Relaxed structures from a DFT study of these cases:
- acetone adsorbed on amorphous HfO2 with 6.7 OH per nm²
- the reaction acetone → acetone* (bound by its C and its O) on amorphous HfO2 with 6.7 OH per nm²
- the reaction acetone → C3H5O* + H* (as an enolate) on amorphous HfO2 with 6.7 OH per nm²
- the reaction O-H* + acetone → O-(acetone·H)* on amorphous HfO2 with 6.7 OH per nm²

They can include metastable forms and reference structures, such as a clean host or a free molecule. Learned potentials proposed many of the starting structures, and made any amorphous part.

A slab (C3H20Hf28O64), relaxed in r2SCAN+rVV10 with the first 49 atoms held:
115
Lattice="11.0452 0 0 -0.3012 10.8186 0 0 0 32.5" pbc="T T F"
H 3.936 6.808 6
O 4.146 7.474 6.655
H 0.503 1.544 7.021
H 2.618 3.776 7.006
O 1.034 0.885 7.479
O 1.971 3.436 7.627
H 6.892 8.544 7.691
O 1.544 9.102 7.87
O 9.528 8.735 8.066
Hf 3.057 7.979 8.209
H 4.377 10.627 8.22
O 2.018 6.307 8.3
O 4.565 9.685 8.312
O 6.901 8.256 8.61
Hf -0.088 9.996 8.558
O 10.165 4.413 8.75
Hf 2.333 1.742 8.914
O 4.261 1.958 8.916
Hf 1.026 4.792 8.981
H 6.879 6.044 8.958
O 9.872 0.572 9.287
O 6.962 5.309 9.578
O 7.57 2.533 9.751
Hf 8.725 8.243 9.782
O 1.72 0.124 9.932
Hf 5.617 9.168 10.042
O 1.548 3.061 10.13
Hf 8.717 4.309 10.109
O 3.958 7.954 10.117
Hf 5.618 2.347 10.356
O 9.403 6.454 10.39
O 10.53 9.066 10.431
O 5.564 0.263 10.567
Hf 8.797 1.012 10.78
O 7.66 9.826 10.836
O 0.983 5.385 10.872
O 5.046 4.194 10.951
O 6.887 7.56 10.973
O 9.74 2.813 11.216
Hf 6.206 5.764 11.69
O 1.466 8.172 11.661
Hf 0.732 10.249 11.7
Hf -0.152 6.857 11.828
Hf 0.517 3.438 11.92
O 7.726 4.499 11.956
O 4.279 2.08 12.061
O 6.846 1.814 12.203
Hf 3.387 7.977 12.179
O 5.192 9.052 12.168
O 9.959 0.159 12.261
O 0.98 1.474 12.338
O 4.171 6.112 12.327
Hf 5.157 0.305 12.646
O 10.298 5.033 12.598
O 2.806 10.174 12.555
Hf 4.019 4.008 12.75
Hf 7.387 8.699 12.739
O 9.412 8.09 12.789
O 2.09 3.837 13.164
O 6.745 6.887 13.459
O 6.688 10.456 13.492
Hf 7.47 3.114 13.63
O 5.755 4.228 13.618
O 0.457 9.905 13.727
O 0.4 6.852 13.91
Hf 10.792 1.061 13.991
O -0.068 3.151 14.238
O 3.022 8.106 14.24
O 8.864 1.725 14.25
O 4.425 0.229 14.535
Hf 10.231 5.142 14.586
Hf 10.169 8.597 14.75
Hf 2.268 10.087 14.738
O 8.283 4.694 14.817
O 7.947 8.765 14.832
H 5.791 4.942 14.858
O 3.195 5.17 14.986
Hf 7.908 0.135 15.144
O 1.573 1.224 15.081
O 6.582 1.854 15.132
Hf 1.869 3.334 15.168
O 3.865 2.822 15.389
Hf 7.443 6.732 15.376
Hf 1.931 6.8 15.371
O 9.633 10.521 15.395
O 9.482 6.838 15.617
O 0.759 5.032 15.838
O 5.867 5.411 15.773
O 0.973 8.594 15.849
Hf 4.93 1.31 16.188
Hf 4.243 4.693 16.75
O 3.132 10.492 16.663
O 6.252 10.657 16.712
O 6.693 7.66 16.985
H 6.188 9.719 16.984
O 2.993 6.482 17.127
H 6.415 3.296 17.291
O 2.422 3.556 17.322
H 1.149 0.902 17.415
O 5.496 3.038 17.409
H 6.116 7.15 17.576
H 1.783 4.107 17.79
H 0.742 10.03 17.89
C 3.023 -0.001 17.961
H 3.251 6.896 17.954
C 1.528 0.161 18.117
H 3.084 2.033 18.082
O 3.707 1.275 18.179
O 4.882 5.567 18.468
H 2.831 8.862 18.796
H 4.381 9.732 18.797
H 5.459 5.058 19.042
C 3.306 9.831 18.95
H 1.29 0.454 19.14
H 3.118 10.155 19.974

A slab (C3H20Hf28O64), relaxed in r2SCAN+rVV10 with the first 49 atoms held:
115
Lattice="11.0452 0 0 -0.3012 10.8186 0 0 0 32.5" pbc="T T F"
H 3.936 6.808 6
O 4.146 7.474 6.655
H 0.503 1.544 7.021
H 2.618 3.776 7.006
O 1.034 0.885 7.479
O 1.971 3.436 7.627
H 6.892 8.544 7.691
O 1.544 9.102 7.87
O 9.528 8.735 8.066
Hf 3.057 7.979 8.209
H 4.377 10.627 8.22
O 2.018 6.307 8.3
O 4.565 9.685 8.312
O 6.901 8.256 8.61
Hf -0.088 9.996 8.558
O 10.165 4.413 8.75
Hf 2.333 1.742 8.914
O 4.261 1.958 8.916
Hf 1.026 4.792 8.981
H 6.879 6.044 8.958
O 9.872 0.572 9.287
O 6.962 5.309 9.578
O 7.57 2.533 9.751
Hf 8.725 8.243 9.782
O 1.72 0.124 9.932
Hf 5.617 9.168 10.042
O 1.548 3.061 10.13
Hf 8.717 4.309 10.109
O 3.958 7.954 10.117
Hf 5.618 2.347 10.356
O 9.403 6.454 10.39
O 10.53 9.066 10.431
O 5.564 0.263 10.567
Hf 8.797 1.012 10.78
O 7.66 9.826 10.836
O 0.983 5.385 10.872
O 5.046 4.194 10.951
O 6.887 7.56 10.973
O 9.74 2.813 11.216
Hf 6.206 5.764 11.69
O 1.466 8.172 11.661
Hf 0.732 10.249 11.7
Hf -0.152 6.857 11.828
Hf 0.517 3.438 11.92
O 7.726 4.499 11.956
O 4.279 2.08 12.061
O 6.846 1.814 12.203
Hf 3.387 7.977 12.179
O 5.192 9.052 12.168
O 9.973 0.158 12.242
O 0.987 1.483 12.343
O 4.171 6.112 12.329
O 2.791 10.162 12.548
Hf 5.191 0.307 12.647
O 10.296 5.035 12.591
Hf 4.022 4.002 12.755
O 9.399 8.086 12.796
Hf 7.374 8.713 12.764
O 2.084 3.872 13.167
O 6.728 6.891 13.474
O 6.69 10.46 13.543
Hf 7.469 3.114 13.619
O 5.761 4.243 13.608
O 0.448 9.893 13.721
O 0.389 6.862 13.92
Hf 10.78 1.057 13.972
O 8.851 1.708 14.224
O -0.085 3.152 14.242
O 3.011 8.103 14.249
O 4.384 0.188 14.508
Hf 10.215 5.147 14.573
Hf 10.15 8.579 14.744
Hf 2.24 10.079 14.739
O 8.276 4.687 14.813
H 5.788 4.859 14.926
O 7.945 8.757 14.863
O 3.184 5.195 15.03
O 1.55 1.226 15.081
O 6.525 1.864 15.068
Hf 7.938 0.155 15.234
Hf 1.854 3.324 15.162
O 3.881 2.861 15.34
Hf 7.412 6.692 15.38
Hf 1.92 6.804 15.382
O 9.655 10.5 15.365
O 9.453 6.822 15.628
O 0.724 5.045 15.837
O 5.873 5.296 15.849
O 0.978 8.611 15.869
Hf 4.924 1.299 16.085
O 6.115 10.602 16.648
O 3.096 10.647 16.695
Hf 4.178 4.649 16.799
H 6.011 9.661 16.882
O 8.56 1.486 17.048
O 6.623 7.622 16.971
O 2.946 6.437 17.184
O 2.307 3.599 17.272
H 10.811 0.365 17.46
H 6.032 7.106 17.54
H 2.506 10.651 17.452
O 5.024 2.78 17.623
H 10.152 4.028 17.581
H 1.669 4.25 17.589
C 9.474 2.018 17.665
H 8.386 3.853 17.774
H 0.556 1.905 17.95
C 10.712 1.275 18.048
H 3.173 6.905 17.99
C 9.355 3.454 18.069
H 5.428 2.779 18.491
O 4.908 5.506 18.496
H 5.653 5.168 18.995
H 10.624 1.019 19.11
H 9.519 3.564 19.144

A slab (C3H20Hf28O64), relaxed in r2SCAN+rVV10 with the first 49 atoms held:
115
Lattice="11.0452 0 0 -0.3012 10.8186 0 0 0 32.5" pbc="T T F"
H 3.936 6.808 6
O 4.146 7.474 6.655
H 0.503 1.544 7.021
H 2.618 3.776 7.006
O 1.034 0.885 7.479
O 1.971 3.436 7.627
H 6.892 8.544 7.691
O 1.544 9.102 7.87
O 9.528 8.735 8.066
Hf 3.057 7.979 8.209
H 4.377 10.627 8.22
O 2.018 6.307 8.3
O 4.565 9.685 8.312
O 6.901 8.256 8.61
Hf -0.088 9.996 8.558
O 10.165 4.413 8.75
Hf 2.333 1.742 8.914
O 4.261 1.958 8.916
Hf 1.026 4.792 8.981
H 6.879 6.044 8.958
O 9.872 0.572 9.287
O 6.962 5.309 9.578
O 7.57 2.533 9.751
Hf 8.725 8.243 9.782
O 1.72 0.124 9.932
Hf 5.617 9.168 10.042
O 1.548 3.061 10.13
Hf 8.717 4.309 10.109
O 3.958 7.954 10.117
Hf 5.618 2.347 10.356
O 9.403 6.454 10.39
O 10.53 9.066 10.431
O 5.564 0.263 10.567
Hf 8.797 1.012 10.78
O 7.66 9.826 10.836
O 0.983 5.385 10.872
O 5.046 4.194 10.951
O 6.887 7.56 10.973
O 9.74 2.813 11.216
Hf 6.206 5.764 11.69
O 1.466 8.172 11.661
Hf 0.732 10.249 11.7
Hf -0.152 6.857 11.828
Hf 0.517 3.438 11.92
O 7.726 4.499 11.956
O 4.279 2.08 12.061
O 6.846 1.814 12.203
Hf 3.387 7.977 12.179
O 5.192 9.052 12.168
O 9.981 0.157 12.236
O 0.994 1.483 12.345
O 4.172 6.112 12.33
O 2.8 10.163 12.546
Hf 5.179 0.303 12.641
O 10.297 5.038 12.594
Hf 4.022 4.001 12.755
O 9.397 8.087 12.789
Hf 7.368 8.714 12.763
O 2.086 3.872 13.17
O 6.727 6.891 13.473
O 6.678 10.461 13.541
Hf 7.473 3.118 13.619
O 5.76 4.236 13.612
O 0.458 9.894 13.72
O 0.39 6.865 13.919
Hf 10.783 1.06 13.971
O 8.851 1.705 14.209
O -0.082 3.153 14.231
O 3.01 8.108 14.251
O 4.383 0.208 14.509
Hf 10.217 5.143 14.578
Hf 10.15 8.575 14.729
Hf 2.243 10.082 14.743
O 8.273 4.696 14.805
H 5.783 4.867 14.925
O 7.943 8.755 14.859
O 3.187 5.201 15.03
O 1.543 1.225 15.098
O 6.556 1.873 15.112
Hf 7.937 0.158 15.223
Hf 1.852 3.324 15.167
O 3.881 2.863 15.343
O 9.655 10.494 15.34
Hf 7.417 6.69 15.379
Hf 1.919 6.803 15.384
O 9.458 6.827 15.625
O 0.731 5.046 15.832
O 5.867 5.309 15.846
O 0.974 8.616 15.875
Hf 4.928 1.309 16.091
O 3.112 10.64 16.698
O 6.121 10.603 16.654
Hf 4.177 4.659 16.801
H 6.002 9.661 16.875
O 6.653 7.622 16.987
O 8.749 1.367 17.077
O 2.945 6.447 17.184
O 2.316 3.601 17.271
H 2.54 10.622 17.468
O 5.03 2.79 17.629
H 1.662 4.231 17.596
H 6.058 7.104 17.551
H 10.461 10.151 17.762
C 9.595 1.075 17.916
H 3.181 6.912 17.99
H 8.746 9.821 18.052
H 0.424 2.006 18.222
H 10.092 3.133 18.198
C 9.572 10.482 18.314
H 5.578 2.824 18.413
C 10.427 2.153 18.531
O 4.911 5.529 18.491
H 5.646 5.182 18.998
H 9.797 10.411 19.38
H 10.414 2.089 19.621

A slab (C3H20Hf28O64), relaxed in r2SCAN+rVV10 with the first 49 atoms held:
115
Lattice="11.0452 0 0 -0.3012 10.8186 0 0 0 32.5" pbc="T T F"
H 3.936 6.808 6
O 4.146 7.474 6.655
H 0.503 1.544 7.021
H 2.618 3.776 7.006
O 1.034 0.885 7.479
O 1.971 3.436 7.627
H 6.892 8.544 7.691
O 1.544 9.102 7.87
O 9.528 8.735 8.066
Hf 3.057 7.979 8.209
H 4.377 10.627 8.22
O 2.018 6.307 8.3
O 4.565 9.685 8.312
O 6.901 8.256 8.61
Hf -0.088 9.996 8.558
O 10.165 4.413 8.75
Hf 2.333 1.742 8.914
O 4.261 1.958 8.916
Hf 1.026 4.792 8.981
H 6.879 6.044 8.958
O 9.872 0.572 9.287
O 6.962 5.309 9.578
O 7.57 2.533 9.751
Hf 8.725 8.243 9.782
O 1.72 0.124 9.932
Hf 5.617 9.168 10.042
O 1.548 3.061 10.13
Hf 8.717 4.309 10.109
O 3.958 7.954 10.117
Hf 5.618 2.347 10.356
O 9.403 6.454 10.39
O 10.53 9.066 10.431
O 5.564 0.263 10.567
Hf 8.797 1.012 10.78
O 7.66 9.826 10.836
O 0.983 5.385 10.872
O 5.046 4.194 10.951
O 6.887 7.56 10.973
O 9.74 2.813 11.216
Hf 6.206 5.764 11.69
O 1.466 8.172 11.661
Hf 0.732 10.249 11.7
Hf -0.152 6.857 11.828
Hf 0.517 3.438 11.92
O 7.726 4.499 11.956
O 4.279 2.08 12.061
O 6.846 1.814 12.203
Hf 3.387 7.977 12.179
O 5.192 9.052 12.168
O 9.953 0.162 12.267
O 0.978 1.473 12.339
O 4.17 6.113 12.326
Hf 5.163 0.308 12.647
O 10.299 5.033 12.598
O 2.802 10.171 12.554
Hf 4.02 4.007 12.748
Hf 7.389 8.701 12.737
O 9.413 8.09 12.789
O 2.091 3.842 13.161
O 6.748 6.891 13.456
O 6.689 10.455 13.493
Hf 7.462 3.117 13.636
O 5.756 4.243 13.61
O 0.453 9.905 13.728
O 0.399 6.851 13.912
Hf 10.791 1.064 13.994
O -0.064 3.151 14.237
O 3.018 8.1 14.242
O 8.862 1.731 14.263
O 4.416 0.217 14.533
Hf 10.227 5.14 14.585
Hf 2.263 10.077 14.733
O 8.279 4.704 14.804
H 5.775 4.966 14.844
Hf 10.165 8.598 14.751
O 7.95 8.769 14.831
O 3.19 5.173 14.993
Hf 7.906 0.14 15.145
O 1.58 1.227 15.081
O 6.556 1.842 15.106
Hf 1.877 3.335 15.165
O 3.895 2.839 15.367
Hf 7.441 6.735 15.372
Hf 1.924 6.795 15.374
O 9.633 10.524 15.399
O 9.481 6.839 15.619
O 0.756 5.028 15.839
O 5.847 5.44 15.755
O 0.972 8.592 15.851
Hf 4.921 1.307 16.172
O 3.129 10.483 16.66
O 6.25 10.669 16.721
Hf 4.25 4.705 16.753
O 6.684 7.68 16.976
H 6.188 9.729 16.985
O 2.969 6.454 17.15
O 2.417 3.545 17.311
H 1.143 0.877 17.418
O 5.402 3.032 17.44
H 6.078 7.178 17.541
H 1.764 4.1 17.755
H 0.729 9.997 17.867
H 3.248 6.898 17.954
C 2.711 10.782 17.961
C 1.516 0.123 18.111
H 3.072 1.992 18.071
O 3.689 1.235 18.21
H 5.542 2.918 18.383
O 4.914 5.601 18.46
H 2.807 8.814 18.766
H 4.363 9.672 18.781
H 5.665 5.255 18.946
C 3.288 9.777 18.936
H 1.273 0.403 19.138
H 3.1 10.085 19.964

A slab (C3H20Hf28O64), relaxed in r2SCAN+rVV10 with the first 49 atoms held:
115
Lattice="11.0452 0 0 -0.3012 10.8186 0 0 0 32.5" pbc="T T F"
H 3.936 6.808 6
O 4.146 7.474 6.655
H 0.503 1.544 7.021
H 2.618 3.776 7.006
O 1.034 0.885 7.479
O 1.971 3.436 7.627
H 6.892 8.544 7.691
O 1.544 9.102 7.87
O 9.528 8.735 8.066
Hf 3.057 7.979 8.209
H 4.377 10.627 8.22
O 2.018 6.307 8.3
O 4.565 9.685 8.312
O 6.901 8.256 8.61
Hf -0.088 9.996 8.558
O 10.165 4.413 8.75
Hf 2.333 1.742 8.914
O 4.261 1.958 8.916
Hf 1.026 4.792 8.981
H 6.879 6.044 8.958
O 9.872 0.572 9.287
O 6.962 5.309 9.578
O 7.57 2.533 9.751
Hf 8.725 8.243 9.782
O 1.72 0.124 9.932
Hf 5.617 9.168 10.042
O 1.548 3.061 10.13
Hf 8.717 4.309 10.109
O 3.958 7.954 10.117
Hf 5.618 2.347 10.356
O 9.403 6.454 10.39
O 10.53 9.066 10.431
O 5.564 0.263 10.567
Hf 8.797 1.012 10.78
O 7.66 9.826 10.836
O 0.983 5.385 10.872
O 5.046 4.194 10.951
O 6.887 7.56 10.973
O 9.74 2.813 11.216
Hf 6.206 5.764 11.69
O 1.466 8.172 11.661
Hf 0.732 10.249 11.7
Hf -0.152 6.857 11.828
Hf 0.517 3.438 11.92
O 7.726 4.499 11.956
O 4.279 2.08 12.061
O 6.846 1.814 12.203
Hf 3.387 7.977 12.179
O 5.192 9.052 12.168
O 9.962 0.167 12.26
O 0.987 1.483 12.343
O 4.175 6.115 12.334
O 2.795 10.182 12.548
Hf 5.15 0.298 12.635
O 10.291 5.039 12.589
Hf 7.384 8.694 12.746
Hf 4.031 3.991 12.787
O 9.409 8.095 12.796
O 2.081 3.912 13.155
O 6.742 6.886 13.468
O 6.694 10.46 13.484
Hf 7.488 3.131 13.594
O 5.792 4.262 13.596
O 0.451 9.91 13.73
O 0.397 6.869 13.918
Hf 10.789 1.064 13.989
O -0.071 3.158 14.223
O 3.014 8.118 14.247
O 8.862 1.73 14.263
O 4.446 0.132 14.532
Hf 10.235 5.157 14.572
O 8.3 4.685 14.831
Hf 10.159 8.604 14.755
O 7.938 8.766 14.843
Hf 2.254 10.092 14.763
H 5.805 4.879 14.901
O 3.204 5.227 15.028
Hf 7.905 0.134 15.139
O 1.562 1.232 15.076
O 6.567 1.879 15.078
Hf 1.867 3.329 15.144
O 3.891 2.851 15.158
Hf 7.433 6.698 15.385
Hf 1.928 6.811 15.379
O 9.624 10.526 15.396
O 9.475 6.841 15.619
O 0.741 5.04 15.834
O 5.887 5.323 15.82
O 0.99 8.632 15.862
Hf 4.914 1.379 16.06
H 8.928 2.882 16.605
O 3.112 10.727 16.705
O 6.241 10.751 16.715
Hf 4.206 4.725 16.808
O 6.71 7.589 17.012
H 6.126 9.842 17.044
O 2.402 3.558 17.218
O 2.918 6.472 17.192
H 2.51 10.806 17.45
O 5.087 2.873 17.537
H 1.737 4.123 17.629
H 6.104 7.085 17.582
C 8.985 2.666 17.68
H 9.979 5.179 17.729
H 8.404 1.768 17.896
H 10.038 2.513 17.925
H 3.144 6.955 17.991
H 5.859 3.009 18.119
C 8.411 3.849 18.398
O 4.958 5.625 18.441
C 9.288 5.051 18.565
H 8.69 5.95 18.711
O 7.271 3.837 18.837
H 5.703 5.209 18.893
H 9.899 4.891 19.46

A slab (C3H20Hf28O64), relaxed in r2SCAN+rVV10 with the first 49 atoms held:
115
Lattice="11.0452 0 0 -0.3012 10.8186 0 0 0 32.5" pbc="T T F"
H 3.936 6.808 6
O 4.146 7.474 6.655
H 0.503 1.544 7.021
H 2.618 3.776 7.006
O 1.034 0.885 7.479
O 1.971 3.436 7.627
H 6.892 8.544 7.691
O 1.544 9.102 7.87
O 9.528 8.735 8.066
Hf 3.057 7.979 8.209
H 4.377 10.627 8.22
O 2.018 6.307 8.3
O 4.565 9.685 8.312
O 6.901 8.256 8.61
Hf -0.088 9.996 8.558
O 10.165 4.413 8.75
Hf 2.333 1.742 8.914
O 4.261 1.958 8.916
Hf 1.026 4.792 8.981
H 6.879 6.044 8.958
O 9.872 0.572 9.287
O 6.962 5.309 9.578
O 7.57 2.533 9.751
Hf 8.725 8.243 9.782
O 1.72 0.124 9.932
Hf 5.617 9.168 10.042
O 1.548 3.061 10.13
Hf 8.717 4.309 10.109
O 3.958 7.954 10.117
Hf 5.618 2.347 10.356
O 9.403 6.454 10.39
O 10.53 9.066 10.431
O 5.564 0.263 10.567
Hf 8.797 1.012 10.78
O 7.66 9.826 10.836
O 0.983 5.385 10.872
O 5.046 4.194 10.951
O 6.887 7.56 10.973
O 9.74 2.813 11.216
Hf 6.206 5.764 11.69
O 1.466 8.172 11.661
Hf 0.732 10.249 11.7
Hf -0.152 6.857 11.828
Hf 0.517 3.438 11.92
O 7.726 4.499 11.956
O 4.279 2.08 12.061
O 6.846 1.814 12.203
Hf 3.387 7.977 12.179
O 5.192 9.052 12.168
O 9.96 0.167 12.261
O 0.985 1.482 12.342
O 4.174 6.115 12.333
O 2.795 10.182 12.549
Hf 5.152 0.298 12.636
O 10.291 5.039 12.589
Hf 7.384 8.694 12.746
Hf 4.03 3.992 12.783
O 9.409 8.094 12.796
O 2.082 3.907 13.155
O 6.741 6.886 13.468
O 6.694 10.46 13.485
Hf 7.486 3.131 13.595
O 5.79 4.26 13.596
O 0.451 9.909 13.73
O 0.396 6.87 13.918
Hf 10.79 1.064 13.989
O -0.071 3.158 14.222
O 3.014 8.117 14.246
O 8.862 1.73 14.265
O 4.444 0.136 14.532
Hf 10.234 5.157 14.571
O 8.298 4.687 14.829
Hf 10.16 8.603 14.756
O 7.939 8.765 14.843
Hf 2.254 10.093 14.762
H 5.802 4.88 14.903
O 3.202 5.223 15.027
Hf 7.907 0.134 15.14
O 1.563 1.231 15.075
O 6.566 1.879 15.079
Hf 1.866 3.331 15.146
O 3.891 2.853 15.175
Hf 7.432 6.698 15.385
Hf 1.928 6.81 15.38
O 9.624 10.526 15.397
O 9.474 6.84 15.621
O 0.739 5.041 15.833
O 5.885 5.324 15.822
O 0.989 8.631 15.862
Hf 4.915 1.376 16.065
H 8.856 2.907 16.62
O 3.113 10.724 16.705
O 6.246 10.749 16.718
Hf 4.204 4.718 16.81
O 6.71 7.592 17.011
H 6.134 9.839 17.045
O 2.393 3.564 17.223
O 2.917 6.467 17.193
O 5.086 2.868 17.544
H 2.514 10.796 17.454
H 1.729 4.135 17.626
H 6.105 7.088 17.582
C 8.978 2.696 17.691
H 9.898 5.255 17.745
H 8.438 1.781 17.936
H 10.047 2.579 17.881
H 3.144 6.946 17.994
H 5.854 3.002 18.133
C 8.399 3.863 18.433
O 4.952 5.616 18.445
C 9.268 5.068 18.617
O 7.257 3.837 18.868
H 5.689 5.2 18.906
H 8.669 5.946 18.852
H 9.946 4.866 19.454

A slab (H14Hf28O63), relaxed in r2SCAN+rVV10 with the first 49 atoms held:
105
Lattice="11.0452 0 0 -0.3012 10.8186 0 0 0 32.5" pbc="T T F"
H 3.936 6.808 6
O 4.146 7.474 6.655
H 0.503 1.544 7.021
H 2.618 3.776 7.006
O 1.034 0.885 7.479
O 1.971 3.436 7.627
H 6.892 8.544 7.691
O 1.544 9.102 7.87
O 9.528 8.735 8.066
Hf 3.057 7.979 8.209
H 4.377 10.627 8.22
O 2.018 6.307 8.3
O 4.565 9.685 8.312
O 6.901 8.256 8.61
Hf -0.088 9.996 8.558
O 10.165 4.413 8.75
Hf 2.333 1.742 8.914
O 4.261 1.958 8.916
Hf 1.026 4.792 8.981
H 6.879 6.044 8.958
O 9.872 0.572 9.287
O 6.962 5.309 9.578
O 7.57 2.533 9.751
Hf 8.725 8.243 9.782
O 1.72 0.124 9.932
Hf 5.617 9.168 10.042
O 1.548 3.061 10.13
Hf 8.717 4.309 10.109
O 3.958 7.954 10.117
Hf 5.618 2.347 10.356
O 9.403 6.454 10.39
O 10.53 9.066 10.431
O 5.564 0.263 10.567
Hf 8.797 1.012 10.78
O 7.66 9.826 10.836
O 0.983 5.385 10.872
O 5.046 4.194 10.951
O 6.887 7.56 10.973
O 9.74 2.813 11.216
Hf 6.206 5.764 11.69
O 1.466 8.172 11.661
Hf 0.732 10.249 11.7
Hf -0.152 6.857 11.828
Hf 0.517 3.438 11.92
O 7.726 4.499 11.956
O 4.279 2.08 12.061
O 6.846 1.814 12.203
Hf 3.387 7.977 12.179
O 5.192 9.052 12.168
O 9.969 0.175 12.258
O 0.995 1.489 12.348
O 4.177 6.122 12.339
Hf 5.155 0.297 12.633
O 10.287 5.042 12.592
O 2.791 10.19 12.553
Hf 4.034 3.973 12.804
O 9.408 8.104 12.805
Hf 7.382 8.685 12.75
O 2.073 3.97 13.15
O 6.76 6.881 13.464
O 6.707 10.46 13.479
Hf 7.483 3.146 13.589
O 5.801 4.298 13.594
O 0.448 9.915 13.73
O 0.398 6.869 13.913
Hf 10.787 1.069 13.989
O -0.063 3.159 14.207
O 3.009 8.12 14.247
O 8.859 1.741 14.27
O 4.473 0.071 14.538
Hf 10.245 5.151 14.577
O 8.295 4.713 14.825
Hf 10.16 8.612 14.753
Hf 2.251 10.087 14.761
H 5.722 4.995 14.877
O 7.914 8.75 14.876
O 6.546 1.888 15.036
O 3.877 2.82 14.973
Hf 7.893 0.153 15.134
O 1.553 1.234 15.083
Hf 1.875 3.335 15.123
O 3.22 5.253 15.068
Hf 7.476 6.661 15.383
Hf 1.916 6.809 15.371
O 9.607 10.525 15.388
O 9.506 6.843 15.62
O 0.757 5.032 15.821
O 5.827 5.437 15.795
O 0.987 8.644 15.857
Hf 4.873 1.421 15.986
O 6.517 0.011 16.723
O 3.1 10.772 16.701
Hf 4.2 4.836 16.879
H 6.005 9.962 17.091
O 2.453 3.558 17.193
O 2.85 6.513 17.234
O 6.976 7.352 17.225
H 2.766 0.107 17.408
O 5.055 2.92 17.473
H 1.739 4.063 17.601
H 7.63 7.869 17.701
H 3.012 7.047 18.014
H 5.706 3.041 18.169
H 5.767 6.286 18.303
O 5.087 5.604 18.446

A slab (C3H20Hf28O64), relaxed in r2SCAN+rVV10 with the first 49 atoms held:
115
Lattice="11.0452 0 0 -0.3012 10.8186 0 0 0 32.5" pbc="T T F"
H 3.936 6.808 6
O 4.146 7.474 6.655
H 0.503 1.544 7.021
H 2.618 3.776 7.005
O 1.034 0.885 7.479
O 1.971 3.436 7.627
H 6.892 8.544 7.691
O 1.544 9.102 7.87
O 9.528 8.735 8.066
Hf 3.057 7.979 8.209
H 4.377 10.627 8.22
O 2.018 6.307 8.3
O 4.565 9.685 8.312
O 6.901 8.256 8.61
Hf -0.088 9.996 8.558
O 10.165 4.413 8.75
Hf 2.333 1.742 8.914
O 4.261 1.958 8.916
Hf 1.026 4.792 8.981
H 6.879 6.044 8.958
O 9.872 0.572 9.287
O 6.962 5.309 9.578
O 7.57 2.533 9.751
Hf 8.725 8.243 9.782
O 1.72 0.124 9.932
Hf 5.617 9.168 10.042
O 1.548 3.061 10.13
Hf 8.717 4.309 10.109
O 3.958 7.954 10.117
Hf 5.618 2.347 10.356
O 9.403 6.454 10.39
O 10.53 9.066 10.431
O 5.564 0.263 10.567
Hf 8.797 1.012 10.78
O 7.66 9.826 10.836
O 0.983 5.385 10.872
O 5.046 4.194 10.951
O 6.887 7.56 10.973
O 9.74 2.813 11.216
Hf 6.206 5.764 11.69
O 1.466 8.172 11.661
Hf 0.732 10.249 11.7
Hf -0.152 6.857 11.828
Hf 0.517 3.438 11.92
O 7.726 4.499 11.956
O 4.279 2.08 12.061
O 6.846 1.814 12.203
Hf 3.387 7.977 12.179
O 5.192 9.052 12.168
O 9.959 0.166 12.245
O 0.981 1.479 12.338
O 4.176 6.117 12.334
O 2.784 10.16 12.541
O 10.29 5.046 12.585
Hf 5.215 0.305 12.652
Hf 4.024 3.984 12.78
O 9.393 8.099 12.831
Hf 7.372 8.735 12.781
O 2.079 3.908 13.177
O 6.767 6.879 13.459
Hf 7.481 3.11 13.595
O 5.787 4.288 13.591
O 6.689 10.454 13.585
O 0.439 9.888 13.717
O 0.41 6.851 13.912
Hf 10.753 1.054 13.973
O -0.082 3.153 14.175
O 8.841 1.728 14.258
O 3.027 8.125 14.259
O 4.366 0.213 14.488
Hf 10.265 5.127 14.569
Hf 2.233 10.098 14.72
O 8.296 4.72 14.767
H 5.795 4.921 14.816
Hf 10.155 8.584 14.762
O 1.551 1.224 15.045
O 6.49 1.921 15.04
O 3.24 5.28 15.004
O 7.894 8.686 14.961
O 3.871 2.914 15.167
Hf 1.831 3.286 15.151
Hf 7.933 0.214 15.346
Hf 7.495 6.626 15.31
O 9.628 10.477 15.326
Hf 1.918 6.822 15.369
O 9.506 6.797 15.637
O 0.78 5.029 15.818
O 5.89 5.367 15.766
O 0.975 8.614 15.865
Hf 4.881 1.382 16.036
H 5.447 9.714 16.403
O 5.92 10.539 16.555
Hf 4.197 4.736 16.707
O 3.06 10.713 16.675
O 8.314 1.215 17.109
H 7.867 3.805 17.129
O 2.46 3.569 17.218
O 2.974 6.467 17.185
H 10.966 1.051 17.261
O 6.793 7.225 17.271
H 2.435 10.772 17.403
C 10.506 1.991 17.537
C 9.168 2.15 17.497
O 5.136 2.921 17.523
H 1.774 4.089 17.652
H 7.014 8.035 17.738
H 6.047 2.987 17.834
H 6.085 6.599 17.816
C 8.505 3.429 17.936
H 0.08 2.772 17.953
H 3.126 6.941 18.004
H 9.227 4.203 18.2
O 5.171 5.708 18.345
H 7.883 3.227 18.818
H 5.637 5.146 18.97
